DFT results

With RPBE + transition-state theory with r2SCAN vibrations, we obtain for the MoSi2(110) surface Si vacancy (C11b, Mo/Si-terminated) (ideal bulk termination) (remark: the same calculation in r2SCAN missed its lab check on pure metals' adatoms; this ideal face wouldn't be stable in equilibrium; may not be converged with the cell's size) a log10 of the surface mass-transport diffusivity δD in cm³/s at 100 °C (across [-110], stoichiometric crystal) of -31.7, a log10 of the surface mass-transport diffusivity δD in cm³/s at 300 °C (across [-110], stoichiometric crystal) of -24.3 and a log10 of the surface mass-transport diffusivity δD in cm³/s at 400 °C (across [-110], stoichiometric crystal) of -22.2.